{"compound": "Pb2Rh3Sb", "space_group": "#191", "method": "r2SCAN", "bulk modulus [GPa]": 132}